Task: estimate the DFT-r2SCAN result for a neutral As antisite on the P site (site 4 of 4) in ordered NbAs0.125P0.875 (#35) (32-atom simulation cell, with respect to the elemental phases).
Answer: formation energy 0.61 eV

Task: estimate the DFT-PBEsol result for TiV2Ag4 (I4mm).
Answer: computed band gap 0.00 eV